Simulation summary

According to HSE06 + one-dimensional multiphonon theory, the Sn–Al complex (Sn_Si–Al_Si) in α-quartz silicon dioxide (net spin 0 μB at charge -1 and 1 μB at charge -2) (remark: the same atoms are lower as another defect; the pair isn't bound at some charges; the carrier changes its orbital on the way; from an extrapolated curve; the repulsion is overstated; such values missed their lab check badly, and real capture can be far faster) has a direct non-radiative multiphonon capture cross-section for electrons at 300 K, defect initially in charge state -1 of 1.9e-22 cm², a direct non-radiative multiphonon capture cross-section for electrons at 450 K, defect initially in charge state -1 of 1.3e-20 cm², an electron trapping coefficient at 300 K via direct multiphonon emission, trap charge state -1 prior to capture of 3.2e-15 cm³/s and an apparent activation energy for thermally activated electron capture, from σ_n(T) near 300 K, capture at charge -1 of 0.31 eV. At the r2SCAN on r2SCAN+rVV10 geometries level, a surface Cl atom (bonded to Si, and to Al of the adsorbate; 0.2 Å below the adsorbate-free surface's top heavy atom) beside reacted AlHMe2 (split into CH4AlCl (with Cl from the slab, on Cl) and CH3 (on Si)) on Si(100)-(2×1) with two Cl atoms per dimer, one at each end (coverage 0.85 per nm²) (remark: other products may be lower) shows a ground-state Bader charge of Cl of -0.79 e and a q_Bader(Cl) with the core hole (hole charge included) of -0.10 e. At the optB88-vdW on rev-vdW-DF2 geometries level, an ordered monolayer of the amine C18H39N (R-NH2 → RNH2*, R = octadecyl) on bare (110)-oriented tantalum surface (5.21 molecules per nm², 2 per cell) (remark: not checked against measurements; noisy by about 0.05 eV) shows a Φ_bare of 4.99 eV. At the r2SCAN+rVV10//rev-vdW-DF2 level, CH3OH(a) → CH2OH(a) + H(a) on the Ru(0001) surface with a preadsorbed oxygen density of 5.9 atoms/nm² (1.02 nm² cell) (remark: not checked against measurements) shows a reaction energy relative to isolated adsorbed species, without coadsorbate interactions of 0.54 eV. According to DFT-HSE06, the N–Ti complex (N_i–Ti_Hf) in m-hafnium dioxide (net spin 0 μB at charge -1 and 1 μB at charge -2, in a metastable form at charge -2) (remark: one charge is never the lowest (negative U); one vibration describes it poorly; the host also self-traps holes; such values missed their lab check) has a PL band width W(0 K) for hole capture by the -2 state of 0.43 eV. At the r2SCAN-D4/SMD//B3LYP-D4 with no outer waters level, the aqueous equilibrium [Pd(C3H4N2)(H2O)3]²⁺ + C3H4N2 ⇌ [Pd(C3H4N2)2(H2O)2]²⁺ + H2O (ligand, in any protonation state: imidazole) (remark: the same calculation in ωB97M-V/SMD missed its lab check; the method's mean absolute error on like measurements is 10.1 log units) shows a log10 of the complex formation constant at 25 °C of 13.4. According to DFT-r2SCAN, the Si–F complex (Si_Y–F_O) in bixbyite yttrium(III) oxide (charge -2, on the Y site with 6 O at 2.25 to 2.33 Å) has a net Bader charge of one yttrium atom located 3.7 Å from the centre of the defect of 2.09 e, a net Bader charge of one yttrium atom located 3.9 Å from the centre of the defect of 2.13 e, a net Bader charge of one oxygen atom located 4.0 Å from the centre of the defect of -1.42 e, a 2-atom average of the O net atomic charge (Bader) at 4.3 Å from the defect center of -1.46 e, a 2-atom average of the Y net atomic charge (Bader) at 4.3 Å from the defect center of 2.20 e and a net Bader charge of one yttrium atom located 5.5 Å from the centre of the defect of 2.18 e. According to DFT-r2SCAN, a free-standing 0.66 nm thick (112) film of NbP (I41md) (6 atomic layers, unlike faces with the top one Nb-terminated, with 3.4 H atoms/nm² adsorbed in an ordered layer on the top face, 300 K, current along [11-1]) (remark: not checked against measurements; very sensitive to the Fermi level) has a conductance per unit width in the ballistic limit of 1.76 G₀/nm, a conductance per unit cross-section in the ballistic limit of 0.208 ×10¹⁵ S/m², a Sharvin conductance per unit area relative to the bulk value of 5.89 and a fraction of bulk conductivity at the same constant scattering time of 3.59. According to DFT-r2SCAN, a Si dangling bond (backed by three Si, a centre of the Pb family) near the interface of SiO2 on Si0.75Ge0.25(110) strained to Si (0.9 Å into the Si0.75Ge0.25 from interface 1, total charge +1, reaction: Si-H → bare Si + H in a nearby bond) (remark: one path at one site in one model; only H's modes are counted; the same calculation in HSE06 missed its lab check) has a ZPE correction to E_a,fwd with ordinary hydrogen (protium) of -0.062 eV, a zero-point energy correction to the forward activation energy, with deuterium of -0.044 eV, a zero-point shift of the backward barrier, protium of -0.064 eV, a ΔE_ZPE,rev (D) of -0.045 eV, a ZPE correction to ΔE_rxn with ordinary hydrogen (protium) of 0.002 eV and a reaction-energy shift from zero-point motion for ²H of 0.001 eV. According to ωB97M-V/C-PCM//B3LYP-D4 with no outer waters, the solution-phase equilibrium C9H6NO⁻ + [Cu(H2O)6]²⁺ ⇌ [Cu(C9H6NO)(H2O)4]⁺ + 2 H2O (solvent: water) (ligand, in any protonation state: 8-hydroxyquinolinate) (remark: the same calculation in ωB97M-V/SMD missed its lab check) has a log10 of the complex formation constant at 25 °C of 28.2. According to RPBE, an O vacancy near the interface of SiO2 on the (0001) and (000-1) faces of 4H-SiC (3.1 Å into the amorphous SiO2 from interface 1, the Si face, (0001), of 4H-SiC against SiO2, total charge 0, reaction: Si-Si + HF → Si-F + H-Si) (remark: one path at one site in one model; not checked against measurements) has an E_a,fwd of 0.53 eV, a reverse activation energy of 2.28 eV and a reaction energy, ΔE of -1.75 eV. According to harmonic transition-state theory on r2SCAN+rVV10//rev-vdW-DF2, adsorbed CH3CH(CH3)NC(CH3)NC(CH3)CH3 splitting into adsorbed CH3CH(CH3)NC(CH3)N and CH3CCH3 on θ-CuAl2(101) (Al/Cu-terminated) (remark: the same calculation in rev-vdW-DF2 missed its lab check on barriers) has a 200 °C forward rate constant, log10(k/s⁻¹) of 5.2, a 300 °C forward rate constant, log10(k/s⁻¹) of 6.8, a 400 °C forward rate constant, log10(k/s⁻¹) of 7.9, a log10 of the reverse reaction rate per site in s⁻¹ at unit coverages and 300 °C of 3.3 and a log₁₀ of the surface reaction probability per collision from the gas phase at 300 °C of 0.0.